Formula; Symmetry; Case; Functional; Remark; Result
non-crystalline In–Ga–Zn oxide with [In]:[Ga]:[Zn] = 1:1:2; -; "O atom (bonded to 2 Ga and 1 Zn; 3.72 Å from the defect) (the higher in coupling of 2 such) at interstitial H (charge +1; as a hydroxyl; nearest metals Zn at 2.4 Å, Zn at 2.6 Å, Zn at 2.9 Å, In at 2.9 Å and In at 3.4 Å)"; HSE06 on r2SCAN geometries; "such values missed their lab check; a learned potential made the glass"; ¹⁷O NMR quadrupolar coupling parameter C_Q 6.11 MHz
planar-constrained layered hexagonal phase of Al0.67Sc0.33N with 2.08% of the cations replaced by Mg and 2.08% of the anions by O; -; stress-free, one quasi-random Al31Sc16MgN47O cell; r2SCAN+rVV10; not checked against measurements; "lattice constant a 3.432 Å; c 4.285 Å"
NH3 adsorbed on freestanding monolayer h-BN; -; coverage 0.74 per nm², intact; RPBE-D3//r2SCAN+rVV10; not checked against measurements; E_slab+ads − E_slab − E_ads,free -0.13 eV
alpha-quartz SiO2; P3_221, No. 154; As-on-Si substitution complexed with a C-on-O substitution, charge 0, C1 symmetry; RPBE at r2SCAN's lattice; -; bond length r(C–O) in the defect centre 1.364 Å
Ni2Al3; P-3m1, No. 164; vacancies created by randomly removing Al atoms, 12.0 per 100 lattice sites, or 20% of the Al sites, atoms at rest, averaged over directions; r2SCAN + Kubo-Greenwood on PBEsol geometries; "not checked against measurements; the lattice partly rebuilt itself on relaxing; a cell changed shape, which a film might not allow"; "residual resistivity ρ0 70.2 μΩ cm; ratio of residual resistivity ρ0 to defect content 5.9 μΩ cm per % of sites"
rock-salt MgO with 4 Be for Mg in 16 formula units; -; one quasi-random cell, (111) film at +2% biaxial strain, space group P1, pseudocubic axes a ≤ b ≤ c; LDA; "not checked against measurements; for one orientation of the dopants; includes local shifts around the defects"; "average a-axis polar displacement of magnesium atoms 0.048 Å; mean polar displacement Δ_Mg along b 0.054 Å; mean polar displacement Δ_Mg along c 0.072 Å; ionic dipole moment per unit volume from formal charges 52.8 μC/cm2"
a-InGaZnO4 at a low density of 5.24 g/cm³; -; "In atom (bonded to 5 O; 3.72 Å from the defect) at an O vacancy holding two H (charge 0; as two H on metals; the missing O was bonded to 2 Ga and 1 Zn; nearest metals Ga at 1.7 Å, Ga at 1.9 Å, Zn at 3.4 Å, In at 3.9 Å and Ga at 4.1 Å)"; HSE06 on r2SCAN geometries; "such values missed their lab check, which had only other elements; a learned potential made the glass"; ¹¹⁵In nuclear quadrupole coupling constant (C_Q) 151 MHz
surface-bound Al(CH3CH(CH2)CH3)2Br on Al3Ta(110) with aluminum termination; -; -; rev-vdW-DF2; some starts fell apart, so it may be short-lived; max. C-C bond length (adsorbate) 1.55 Å
Li2PdSb; F-43m, No. 216; r2SCAN structure; r2SCAN + SOC; -; Fermi velocity averaged over the Fermi surface 8.47 ×10⁵ m/s
the gas-phase dissociation MgH(tBu) → MgH + tBu; -; -; PBE0-D3(BJ)//ωB97X-D3(BJ); not checked against measurements; dissociation energy at 0 K 1.81 eV
amorphous TiO2 with 4.1 OH per nm²; -; reaction O-H* + HfCl4 → O-HfCl3* + HCl, 1.46 nm² cell, gas at 10 Pa; transition-state theory on ωB97M-V//r2SCAN+rVV10; "not checked against measurements; one patch of a glass that a learned potential made; with estimated vibrations"; "−kB d ln k_des/d(1/T) of the gaseous product at 250 °C 0.51 eV; log10[k_des(product) (s⁻¹)] at 250 °C 10.9"
cleavage of the GeHF–F bond in gas-phase GeHF2; -; -; ωB97M-V//ωB97X-D3(BJ); not checked against measurements; dissociation energy at 0 K 3.76 eV
Si2N2O; Cmc2_1, No. 36; interstitial H complexed with interstitial H, charge +1, spin 1/2, about C1 symmetry, nucleus: O with 2 Si at 1.62 to 1.63 Å, 2.42 Å from the atom with the most spin; r2SCAN on HSE06 geometries; "this charge is never the stable one; in a test radical the isotropic part was over 25% off the all-electron value"; "isotropic part of the ¹⁷O hyperfine tensor -18.9 MHz; ¹⁷O anisotropic hfi parameter (A∥ − a)/2 -4.48 MHz"
uncovered (0001) face of cobalt; -; "surface Co atom (bonded to H and 9 Co, and to Si of the adsorbate; 0.1 Å above the adsorbate-free surface's top heavy atom; one of 2 alike) beside reacted SiH2Cl2 (split into Cl2Si (on Co) and 2 × H (on Co)), coverage 1.19 per nm²"; PBEsol ΔSCF on r2SCAN+rVV10 geometries; "its lab check passed, but had no case like this; other products may be lower; about the mean of a spin-split line"; Co 2p3/2 core-level shift with respect to the substrate line 0.01 eV
dissociation of adsorbed CH3NH into adsorbed CH3N and H on the Si/Ti-terminated Ti5Si3(0001) surface; -; -; harmonic transition-state theory on optB88-vdW//rev-vdW-DF2; "the same calculation in rev-vdW-DF2 missed its lab check on barriers; the program warned about an electronic state"; "log10 k_fwd (s⁻¹) at 200 °C 10.3; log10 k_fwd (s⁻¹) at 300 °C 10.8; log10 k_fwd (s⁻¹) at 400 °C 11.2; log10(k_rev/s⁻¹) at 300 °C, per site at unit coverages -6.4"
H2O2 + SiH(GeH3)3 reaction yielding H2O + Si(OH)(GeH3)3 in water; -; undissociated molecules at 1 mol/L in pure water, no explicit solvent; r2SCAN-D4/SMD//B3LYP-D4; checked against only a few measurements; change in Gibbs energy on reaction at 25 °C -393.1 kJ/mol
amorphous WO3 with 4.1 OH per nm² (a model of tungsten's native oxide); -; "reaction BuPO3H2 → O2P(OH)Bu* + H* (by O-H scission; BuPO3H2 = butylphosphonic acid), 1.46 nm² cell, gas at 10 Pa"; transition-state theory on r2SCAN+rVV10; "this method missed its lab check on sticking probabilities; a lower path may exist; one patch of a glass that a learned potential made; the product can fall back, so it assumes a further step that takes 1 s; the product is barely a minimum; with estimated vibrations"; "log10 of the net rate per site in s⁻¹ at 150 °C, ignoring competing reactions -6.1; log10 of the net rate per site in s⁻¹ at 250 °C, ignoring competing reactions -5.3; log10 of the net rate per site in s⁻¹ at 350 °C, ignoring competing reactions -6.8; log10 of the net rate per site in s⁻¹ at 450 °C, ignoring competing reactions -8.1"
Si(001)–Si4O5N2 interface; -; "interstitial O (charge 0; 0.9 Å into the Si from the interface; nearest its centre are O at 0.0 Å, Si at 1.6 Å and Si at 1.6 Å) in a stack"; PBEsol on HSE06 geometries; "atoms' shifts narrowly missed their lab check; one small model of the interface"; "defect-induced initial-state Si 2p CLS of a single atom at 3.9 Å from the centre of the defect -0.01 eV; defect-induced initial-state O 1s CLS of a single atom at 3.9 Å from the centre of the defect 0.01 eV; defect-induced initial-state Si 2p CLS of a single atom at 4.0 Å from the centre of the defect 0.09 eV; defect-induced initial-state N 1s CLS of a single atom at 4.2 Å from the centre of the defect 0.05 eV"
reaction Hdmpd* → dmpd* + H* on Ru(10-11); -; Hdmpd: 2,4-dimethyl-1,3-pentadiene, dmpd: 2,4-dimethylpentadienyl; optB88-vdW//rev-vdW-DF2; not checked against measurements; reaction energy at infinite separation of the adsorbed species -0.41 eV
O diffusion into the Rh(111) surface; -; the most weakly bound atom of an adsorbed layer of 10.6 O atoms/nm² (6 per cell), with the others left on the surface, from its most stable site up to 2.15 Å deep to that 2.15 to 4.3 Å deep; RPBE + harmonic transition-state theory on rescaled rev-vdW-DF2 geometries and vibrations; not checked against measurements; "base-10 logarithm of the rate constant in s⁻¹ at 200 °C -6.3; base-10 logarithm of the rate constant in s⁻¹ at 300 °C -2.9; base-10 logarithm of the rate constant in s⁻¹ at 400 °C -0.5"
3L WSe2 (AbA-BcB-CaC); -; sites lettered from the bottom, anions in capitals, in an applied vertical field D/ε0, positive upward, atoms held fixed; rev-vdW-DF2; not checked against measurements; out-of-plane electronic polarisability per unit area over ε_0 (gradient of the potential step against field) 17.01 Å
gaseous (3-aminopropyl)triethoxysilane (APTES); -; "C atom (bonded to 3 H and C; one of 3 alike), isolated molecule"; PBEsol ΔSCF on r2SCAN+rVV10 geometries; -; "carbon 1s ionisation energy referred to the vacuum level and calibrated against one measured line 290.30 eV; C 1s CLS relative to C coordinated to 4 H in an isolated CH4 molecule -0.54 eV"
NiSi2; Fm-3m; Ge on Ni's site; PBEsol; not checked against measurements; "relaxation volume 14.8 Å^3; rate of change of formation energy with (001) in-plane biaxial tensile strain -84 meV/%; dE_f/dε (uniaxial stress ∥ [100], tensile ε > 0) -25 meV/%"
wurtzite AlN containing 8.33 at.% scandium relative to total cations; -; (0001) film at +1% biaxial strain, one quasi-random Al44Sc4N48 cell, uniform polarization reversal through the layered hexagonal structure; r2SCAN; -; half the switched polarization along c 124.2 μC/cm2